a-HfO2 slab with 6.7 surface OH per nm², reaction Hf(NMe2)4 → HfC8H24N4(H)* (in which the surface's O-H bond parts, with what it took from the surface in brackets; Hf(NMe2)4 = tetrakis(dimethylamido)hafnium) at a full inhibitor layer of benzotriazole (bound by benzotriazole + OH* → C6H4N3* + H2O; 4.2 per nm²), less one molecule per cell,, 1.19 nm² of surface per supercell by r2SCAN+rVV10 (remark: an unconfirmed saddle; one patch of a glass that a learned potential made) => net Bader charge of the reacting N atom at the TS -1.24 e